Calculated properties

We ran DFT (PBE) on the (001) Co2 Ge1 Si1 surface (P2₁, #4) (13.5 Å thick film) (remark: doubtful: it includes the strain energy of another functional's geometry) and found that its surface energy is 1.78 J/m2.